* tetragonal CaCuS2 in P4/mmm: DFT (PBE) basal-plane resistivity scaling figure of merit (ρ0λ) 13.98 10⁻¹⁶ Ω m²
* tetragonal ZrPCl in P-4m2, under 2 GPa: DFT (PBEsol) direction-averaged hole mass mh (harmonic mean) 0.826 mₑ
* Ge2STe in Cm, -0.75% biaxial strain in the (100) plane: GLLB-SC calculated band gap 0.72 eV
* LiNbO3-type zinc metastannate: DFT (PBEsol) average electron effective mass 0.19 mₑ
* monoclinic ordered YScAl0.5In0.5N3 in P2/m, -3% (001) biaxial strain: DFT (r2SCAN) (remark: doubtful) direction-averaged hole mass mh (harmonic mean) 0.475 mₑ
* monoclinic ZrSnTe4 in P2/m: optB88-vdW heat of formation -0.48 eV/atom
* monoclinic ordered Sn0.25Si0.5Ge0.25O2 in C2, under uniaxial strain of +2.4% in the [010] direction: hybrid DFT (HSE06) calculated Eg (direct) 5.308 eV
* orthorhombic lutetium niobate in Cmmm: MACE-MPA-0 (machine-learned potential) bulk modulus B 172 GPa
* tetragonal ordered RbMg0.5Zn0.5F3 in P4/mmm: HSE06@PBE calculated band gap 7.11 eV
* Ni6As2P in P-6, +2.25% biaxial strain in the (0001) plane: SevenNet-l3i5 (machine-learned potential) volume per atom 12.0 Å³ per atom
* Cd3SeTe2 in C2: PET-OMAD-S (machine-learned potential) volume per atom 28.5 Å³ per atom
* Zr3Mo2Si3 in P63/mcm: revTPSS volume per atom 16.8 Å³ per atom